First-principles data

| Formula | Symmetry | Case | Method | Remark | Result | experiment |
|---|---|---|---|---|---|---|
| NaAgF4 | I4/mcm | - | r²SCAN | - | density 4.35 g/cc; formation energy ΔEcp relative to the most competing phases -87 meV/atom; cohesive energy 3.13 eV atom⁻¹ | density 4.23 g/cm³ (KBrF4 type, powder, X-ray density) |
| bismuth monosulfide | P-3m1 | - | vdW-DF-cx | - | atomic volume 26.8 A^3/atom | - |
| CuBe18BSe20 | P-42m | - | HSE06 | - | atomic volume 17.1 A^3/atom | - |
| K3GeBS5 | P-1 | - | r²SCAN | - | atomic volume 30.2 A^3/atom | - |
| PaGe | Fm-3m | - | PBEsol | - | density 10.45 g/cc; N(EF) 1.44 per eV per atom | - |
| Sr12Nd4O15 | Im-3m | - | r²SCAN | - | formation energy -2.79 eV atom⁻¹ | - |
| (210)-oriented chromium difluoride surface | P42/mnm | - | r²SCAN | - | surface energy per unit area 0.22 J m-2 | - |
| CdZn3Ni4Pd2Pt2O16 | C2 | - | r2SCAN+U, from the elastic constants | - | polycrystalline longitudinal sound velocity 5.82 km s⁻¹; polycrystalline transverse sound velocity 2.73 km s⁻¹; θD from the elastic constants Cij 408 K | - |
| RbZnAlAs2 | I-4m2 | - | r²SCAN | - | formation energy -0.63 eV atom⁻¹ | - |
| HoNiC2 | Amm2 | - | r²SCAN | 4f moments left out | net magnetization 0.00 Bohr magnetons per atom | - |
| Rb3ReO5 | P-1 | - | r2SCAN0 | - | static relative permittivity 6.4 | - |
| IrGe | Pnma | gap: HSE06 | Meep, on r2SCAN | - | reticle-induced offset in best focus between two pitches 5.0 nm; dense-line contrast of the mask 96.3 % | - |
| Hf2TaPt6 | Cmcm | - | r²SCAN | - | formation energy -1.03 eV atom⁻¹ | - |
| (0001)-oriented MgHfAgB3 surface | P-3m1 | - | r²SCAN | - | surface energy per unit area 0.86 J m-2 | - |
| trigonal magnesium antimonide | - | - | derived from AMSET without the carriers' screening of phonons (r2SCAN's bands fitted to HSE06's, with spin-orbit coupling), and from the phonons' Boltzmann equation (r2SCAN+rVV10) | - | ZT_max (p-type, T = 600 K, κph scaled from 300 K) 0.34 | - |
| Cs2KNi3RhTe6 | R-3m | - | r2SCAN+rVV10 | - | density 5.69 g/cc; cohesive energy 3.50 eV atom⁻¹ | - |
| Na2Cr3Hf4Si3O24 | P-1 | - | r²SCAN | - | compression modulus 45 GPa | - |
| DyAlB4 | Pbam | - | r²SCAN | - | shear modulus G 163 GPa; modulus of elasticity 378 GPa | - |
| Sc2PdB3C3Bi | P-6 | - | r²SCAN | - | shear modulus G 62 GPa; modulus of elasticity 157 GPa | - |
| BiGaO3 | Cm | - | r²SCAN | without LO-TO splitting | top zone-centre optical mode 650 cm^-1 | - |
| (100)-oriented LaMgSb2 surface | Pbcm | - | r2SCAN+rVV10 | - | surface energy per unit area 0.90 J m-2 | - |
| Ca4CrV3O12 | P-1 | - | r2SCAN+U | - | maximum local magnetic moment 2.30 Bohr magnetons; Js 0.00 T; energy advantage of parallel spin alignment over the best alternative arrangement -12.4 meV per magnetic atom | - |
| Hg2Ni3O8 | C2/m | temperature: 300 | derived from AMSET without the carriers' screening of phonons (r2SCAN's bands fitted to HSE06's, with spin-orbit coupling), and from the phonons' Boltzmann equation (r2SCAN+U) | - | figure of merit zT at 900 K and optimal electron doping, with κl scaled from its 300 K value 0.51 | - |
| ZrSb4O8 | P-4b2 | - | HSE06 | - | theoretical bandgap 3.80 eV | - |
| CaBi3Ge3As5O24 | P3 | temperature: 300 | Boltzmann equation in the hybrid HSE06 | - | average lattice thermal conductivity at 300 K from the Boltzmann transport equation (HSE06) 5.93 W/m·K; phonon thermal conductivity κph at 300 K in the direction of poorest heat conduction, calculated with HSE06 2.89 W/m·K; ratio of the largest to the smallest principal lattice thermal conductivity at 300 K calculated with the HSE06 hybrid functional 2.6; average frequency-normalised phonon broadening at 300 K at the HSE06 level 1.2 %; ratio of coherences' conductivity κC to total lattice thermal conductivity at 300 K (Boltzmann equation, HSE06) 8.50 % | - |
| ZnSc8Hf7N16 | R-3m | - | r2SCAN, from the optical spectrum | - | free-carrier plasma frequency ωp 4.97 eV | - |
| nickel sesquioxide | Fddd | - | r2SCAN+U | - | theoretical minimum direct band gap 1.11 eV | - |
| Cs4Ti3SiB4O16 | I-42m | - | r²SCAN | - | shear modulus G 62 GPa; modulus of elasticity 161 GPa | - |
| Ta3NbN4 | P-6m2 | (11-20) surface | r²SCAN | - | surface energy per unit area 3.25 J m-2 | - |
| Heusler ScNi2Sn | - | - | r²SCAN | - | compression modulus 142 GPa | - |
| Cu2CdO4 | I41/a | - | r2SCAN+U | - | net magnetization 0.00 Bohr magnetons per atom | - |
| NbMo2Al | Cmmm | - | r²SCAN | - | formation energy -0.19 eV atom⁻¹ | - |